Simulation summary

Compound	Symmetry	Case	Theory	Average nearest-neighbor outward relaxation at the defect site [angstrom]	Maximum displacement of a host atom from its unrelaxed position [angstrom]
Sr2TiSnO6	I4/m	neutral O vacancy (6-fold site), 30-atom cell	PBEsol	-0.107	0.332
Sn2Ge3SiN8	C2/m	neutral N vacancy (next to 1 Ge, 1 Si and 2 Sn), 28-atom cell	PBEsol	-0.004	0.309
NbMoCN	P3m1	neutral V(C), 36 atoms per supercell	PBEsol	0.015	0.093
ordered Sb₂S₁.₅Te₁.₅	P-1	neutral V(Sb) (site 2 of 2), 30 atoms per supercell	LDA	0.008	0.256
rutile NiF2	P42/mnm	neutral F vacancy, 24-atom cell	PBEsol	-0.027	0.065
ordered AlP₀.₂₅As₀.₇₅	Pmm2	neutral As(Al) (next to 2 As and 2 P), 32 atoms per supercell	r2SCAN	0.141	0.194
ordered Hf₀.₅Zr₀.₅NI	R3m	neutral V(N) (next to 1 Hf and 3 Zr), 24 atoms per supercell	PBE+D3(BJ)	0.038	0.080
InAl₂P₃	P3m1	neutral V(P) (next to 3 Al and 1 In), 24-atom supercell under -2.4% (0001) biaxial strain ({111} of the parent cubic lattice)	PBEsol	-0.198	0.827
ZnS	P3m1	neutral Zn vacancy (site 8 of 8), 48-atom cell	PBE	-0.038	0.082
B2SbAs	P-4m2	neutral As-on-B antisite, 32-atom cell	PBEsol	0.344	0.470
Al4GaN5	R3m	neutral Ga vacancy, 40-atom cell	PBEsol	0.165	0.208
In2Ga2AlAs5	Cm	neutral Al-on-In antisite (site 2 of 2), 30-atom cell	PBE	-0.143	0.153
Ge₂Si₉C	P3m1	neutral Si(Ge) (site 2 of 2), 48 atoms per supercell	PBEsol	-0.038	0.068
B₁₂AsP	R3m	neutral V(B) (site 3 of 4), 56 atoms per supercell	r2SCAN	0.038	0.300
ordered Sn₀.₀₆₂₅Si₀.₄₃₇₅Ge₀.₅	P1	neutral V(Si) (site 6 of 7), 32 atoms per supercell	PBE	-0.304	0.525
MnFe₇N₂	P4/mmm	neutral V(Mn), 40 atoms per supercell	PBE	-0.009	0.022
GaAl₅As₆	P3m1	neutral V(As) (site 6 of 6), 36 atoms per supercell	PBEsol	-0.329	0.566
ScBiAl₂O₆	R3	neutral V(Sc), 40 atoms per supercell	r2SCAN	0.235	0.300
Hf₂Si₂PI	P4mm	neutral V(Hf) (next to 4 P and 4 Si), 24 atoms per supercell	PBE	-0.078	0.169
ordered Ta₀.₅Nb₀.₅C	R-3m	neutral Nb(Ta), 28 atoms per supercell	LDA	0.015	0.016
SrPd₂As₂	P4/nmm	neutral V(Pd) (4-fold site), 30 atoms per supercell	PBE	0.044	0.092
4H-Ge	-	neutral V(Ge) (site 1 of 2), 32 atoms per supercell	PBE	-0.237	0.392
InAlPAs	Pm	neutral Al vacancy (site 2 of 3), 24-atom cell	PBE	-0.257	0.495
galena (PbS)	Fm-3m	neutral V(Pb), 32 atoms per supercell	PBE	0.071	0.078
ordered Si₀.₅Ge₀.₂₅Sn₀.₂₅	P-4m2	neutral Si(Ge), 32 atoms per supercell	PBE	-0.052	0.052
Al₄As₃Bi	P3m1	neutral V(As) (site 1 of 3), 32 atoms per supercell	PBEsol	-0.377	0.908
HfMoCN	P3m1	neutral Hf(Mo), 36 atoms per supercell	PBEsol	0.076	0.091
ordered Hf₀.₅Zr₀.₂₅Ti₀.₂₅O₂	Cmmm	neutral V(O) (next to 2 Hf and 1 Zr), 24 atoms per supercell	r2SCAN	-0.008	0.036
MgCd₅S₃Se₃	P3m1	neutral Se(Cd) (site 4 of 5), 36 atoms per supercell	PBE	0.026	0.226
B₂NAs	P-4m2	neutral V(N), 32 atoms per supercell	PBE	0.428	0.461
NbTi3Si4	Pmmm	neutral Si vacancy (site 2 of 2), 32-atom cell	PBE	-0.030	0.114
ordered ScIn₀.₅Ga₀.₅O₃	R3	neutral In(Sc) (site 1 of 2), 40 atoms per supercell	PBEsol	0.051	0.069